Simulation summary

Calculations on Ba2ZnH6 (P-3m1) (-1.2% biaxial strain in the (0001) plane) with r2SCAN yield an energy relative to the unstrained cell of 1.410 meV/atom and a mean in-plane stress, positive in tension of -1.429 GPa. With PET-OMat-S (machine-learned potential), we obtain for MnBiSbO6 (P312) an elastic Debye temperature of 365.6 K. With r2SCAN, we obtain for tetragonal LaEuPo2 (P4/mmm) a volume of 37.0 Å³ per atom. Calculations on monoclinic CaMnS2O8 (C2/m) with MACE-MPA-0 (machine-learned potential) yield a lowest optical phonon at the zone centre (negative if imaginary) of 54.83 cm⁻¹. With PBEsol, we obtain for trigonal Zn3Be3Se5Te (P3m1) a theoretical band gap of 1.74 eV. Calculations on orthorhombic FeAl (Imma) (+1% isotropic strain within the (001) plane) with WC yield a magnetic moment of 0.93 μB per atom. Calculations on tetragonal PtCuAgZn (P4mm) with AM05 yield a volume of 14.0 Å³ per atom. With LDA, we obtain for monoclinic Fe2Pt2Al (C2/m) a magnetic moment of 1.04 μB per atom. Calculations on La2Co4Si3Ge (Amm2) with r2SCAN yield a formation energy of -0.62 eV per atom. With PBEsol, we obtain for cubic AgCu (Pm-3m) (using the PdCu cell parameters) a density of states within about 0.2 eV of the Fermi level of 0.269 states/eV per atom and a mean Fermi velocity of 12.98 10⁵ m/s. Calculations on tetragonal LaAgSb2 (P4/nmm) with PBEsol yield a lowest optical phonon at the zone centre (negative if imaginary) of 53.96 cm⁻¹. With r²SCAN+D3(BJ), we obtain for rhombohedral BiAs3S2Te4 (R3m) a density of 6.329 g/cm³, a mean distance to the nearest neighbour of 2.786 Å, a lattice constant a of 4.007 Å, a lattice constant c of 57.06 Å and a mean distance from the As site to its first shell of neighbours of 2.850 Å. Calculations on orthorhombic BaO3 (Aea2) (under 2.5 GPa) with HSE06 yield a theoretical smallest direct gap of 4.556 eV. Calculations on rhombohedral Sn7Se5Te2 (R-3m) (strained +2.25% in shear between [11-20] and [0001]) with HISS yield a theoretical band gap of 0.00 eV. With r2SCAN, we obtain for tetragonal NaCa2BiO (P4/mmm) a mean lattice thermal conductivity at 300 K of 3.964 W/(m K), a lattice thermal conductivity across the c axis at 300 K of 4.146 W/(m K), a lattice thermal conductivity along the c axis at 300 K of 3.601 W/(m K) and a mean lattice thermal conductivity at 300 K with a single isotope of each element of 3.990 W/(m K). Calculations on tetragonal SrTiSb (I4/mmm) with r²SCAN+SOC yield a volume of 27.7 Å³ per atom. With r²SCAN+D3(BJ), we obtain for RbTaOI4 (C2) a highest zone-centre vibration of the computed cell of 592.6 cm⁻¹. With LDA, we obtain for PbIn4P4Se (R3m) a volume of 27.1 Å³ per atom. With PBEsol, we obtain for tetragonal Sr3SiO5 (I4/mcm) a formation energy of -3.03 eV per atom. Calculations on tetragonal YRu2GeSi (I4mm) (+3% isotropic strain within the (001) plane) with rMS-RPBEl yield a volume of 17.7 Å³ per atom. With r2SCAN, we obtain for trigonal Ga3InN3As (P3m1) a density of states within about 0.2 eV of the Fermi level of 0.124 states/eV per atom. With BLYP, we obtain for tetragonal Ca2AuMg (P4/mmm) (remark: without LO-TO splitting) a highest zone-center phonon of 239 cm⁻¹. With r2SCAN, we obtain for orthorhombic KAg2 (Imma) a lowest optical phonon at the zone centre (negative if imaginary) of 46.54 cm⁻¹. Calculations on monoclinic AgSbS (C2/m) (under 4.5 GPa) with PET-MAD-S 1.6+D3(BJ) (machine-learned potential) yield a lowest optical phonon at the zone centre (negative if imaginary) of 45.91 cm⁻¹.